crystal	space group	theory	result
monoclinic InAl2NSb2	#8	r²SCAN	lattice constant a 13.92 Å; lattice constant b 3.138 Å; lattice constant c 6.636 Å; density 5.076 g/cm³; mean distance to the nearest neighbour 2.324 Å; β of the conventional cell 105.8 °
hexagonal TiPtGa	#194	GGA-PBEsol	density of states within about 0.2 eV of the Fermi level 0.592 states/eV per atom
tetragonal Sr2AgCuS2F2	#115	TASK	onset of strong absorption (10 per μm) 4.233 eV; reflectance at 589 nm 13.77 %; refractive index at 589 nm 2.180; extinction coefficient at 589 nm 0.000; refractive index at 193 nm 2.250; extinction coefficient at 193 nm 1.371
AuZn5	P4/mmm	PET-MAD-S 1.6 (machine-learned potential)	lowest optical phonon at the zone centre (negative if imaginary) 34.12 cm⁻¹